Crystal & Symmetry & System & Functional & Remark & Result \\
\hline
TiAl3-type Pd3In & I4/mmm & - & DFT (LDA) & - & DOS within ~0.4 eV of E$_{F}$ 0.592 states/eV per atom \\
(11$\bar{2}$0) CsEuS$_{2}$ surface & R$\bar{3}$m & 4.1 Å thin film & DFT (r2SCAN) & - & γ$_{surf}$ 0.44 J m⁻² \\
(10$\bar{1}$0) AuIn surface & P6$_{3}$/mmc & 11.2 Å thin film & DFT-PBEsol & - & γ$_{surf}$ 0.71 J m⁻² \\
(10$\bar{1}$0) AlCa$_{2}$Zn$_{3}$ surface & P6$_{3}$/mmc & 9.6 Å thin film & hybrid DFT (HSE06) & - & calculated E$_{g}$ 0.00 eV \\
Au$_{2}$FeNi & P4mm & Ag-for-Ni substitution, site fraction 1/8 & DFT-PBEsol & - & DOS within ~0.4 eV of E$_{F}$ 0.739 states/eV per atom; degree of spin polarisation around E$_{F}$ -54.32 %; total spin magnetic moment of the cell 25.89 μ_B; largest on-site spin moment 2.777 μ_B \\
As$_{2}$Ga$_{7}$Sb$_{5}$ & I$\bar{4}$m2 & neutral missing Ga atom (site 3 of 4), 28 atoms/cell & DFT (r2SCAN) & - & calculated largest E$_{g}$ near the Fermi energy 0.248 eV; calculated energy of the lowest unoccupied state relative to the highest occupied state 0.000 eV \\
(001) Ni$_{3}$Pt$_{4}$Ta$_{2}$ surface & C2/m & 22.6 Å thin film & DFT (r2SCAN) & - & average nearest-neighbour interatomic distance 2.613 Å; extent of the slab's atomic coordinates along the surface normal 21.64 Å; separation of the closest pair of atoms 2.548 Å \\
AgAl$_{2}$Cu$_{3}$ & P3m1 & - & DFT (r2SCAN) & - & average volume per atom 13.7 Å3/atom \\
Fe$_{6}$Sn & C2/m & - & DFT (r2SCAN) & - & DOS within ~0.4 eV of E$_{F}$ 0.560 states/eV per atom; degree of spin polarisation around E$_{F}$ -39.67 %; largest on-site spin moment 2.781 μ_B \\
Li3CdTi4Al4Ga4 & Fmm2 & - & DFT-PBEsol & - & average volume per atom 15.3 Å3/atom \\
Cu$_{8}$PdSc$_{3}$ & P3m1 & neutral missing Sc atom (next to 12 Cu, 1 Pd and 3 Sc), 36 atoms/cell & r²SCAN+SOC & - & DOS within ~0.4 eV of E$_{F}$ 0.574 states/eV per atom \\
AlC$_{2}$GaLu$_{2}$ & Pm & - & PET-MAD-S 1.6 (machine-learned potential) & - & bulk modulus K 107 GPa \\
Cu$_{2}$MgSe$_{4}$Si & Pmn2$_{1}$ & W-for-Si substitution, site fraction 1/4 & hybrid DFT (HSE06) & doubtful: it includes the strain energy of another functional's geometry & ΔE$_{sub}$ 2.34 eV \\
Ba5Ga2Al3Sn & P-6m2 & - & DFT (r2SCAN) & - & unit cell dimension a 5.994 Å; c 11.18 Å \\
Co$_{4}$Fe$_{3}$Pt & I4/mmm & neutral Pt-on-Co antisite defect, 32-atom cell, chemical potentials of the pure elements & DFT (r2SCAN) & - & ΔE$_{f}$ -0.09 eV \\
(001) pyrite-type GeN$_{2}$ surface & - & 7.0 Å thin film & DFT-PBEsol & - & γ$_{surf}$ 1.84 J m⁻² \\
Na5LiO6 & R32 & - & r²SCAN50 & - & average volume per atom 11.6 Å3/atom \\
HP3-silicon disulfide & - & - & B1WC & - & calculated largest E$_{g}$ near the Fermi energy 4.203 eV; calculated energy of the lowest unoccupied state relative to the highest occupied state 4.203 eV \\
(110) ordered Sn$_{0.25}$Ge$_{0.75}$ surface & I$\bar{4}$2d & slab thickness 4.2 Å, H-passivated & DFT (r2SCAN) & - & calculated E$_{g}$ 1.95 eV \\
Ra2ScSbO6 & Fm-3m & Hf substituting for Sc, 1 in 4 & DFT (r2SCAN) & doubtful & ΔE$_{sub}$ 1.41 eV \\
Mg$_{2}$MnSe$_{3}$ & Imm2 & - & optPBE-vdW & not the ground state & m$_{e}$* 1.95 m_0 \\
Au$_{4}$BiNa$_{2}$Rb$_{6}$Sb$_{3}$ & Cm & - & PET-OMat-S+D3(BJ) (machine-learned potential) & - & G$_{Hill}$ 6.80 GPa; VRH-averaged elastic modulus E 18.19 GPa; max. Γ phonon freq. (computed cell) 175.4 cm-1; excess enthalpy over a mechanical mixture of Pm Rb$_{3}$NaAu$_{2}$Sb$_{2}$ and Pm Rb$_{3}$NaAu$_{2}$Bi$_{2}$ 1.757 meV atom⁻¹; Poisson's ratio (Voigt–Reuss–Hill average) 0.337; speed of sound (longitudinal, polycrystalline) 2.170 km/s \\
Ba$_{4}$BiI$_{5}$ & Immm & - & hybrid DFT (HSE06) & - & unit cell dimension a 5.241 Å; b lattice parameter 9.494 Å; c 20.12 Å \\
Al$_{3}$Ga$_{4}$N$_{5}$P$_{2}$ & Cm & neutral missing Al atom (site 1 of 3), 28-atom cell, chemical potentials of the pure elements & SOGGA & doubtful: it includes the strain energy of another functional's geometry & ΔE$_{f}$ 3.45 eV \\